Calculations on a film of Cu₂CdSiS₄(010) on ε-GaSe(0001) with r2SCAN+rVV10 with HSE06 band edges yield a valence band lineup (Cu₂CdSiS₄ measured from GaSe) of -0.286 eV and a conduction band lineup (Cu₂CdSiS₄ measured from GaSe) of 0.291 eV.
Calculations on the TiN(100)/CaSe(100) interface with r2SCAN+rVV10 yield a minimum interfacial distance of 3.04 angstrom and an interface dipole barrier of 0.383 eV.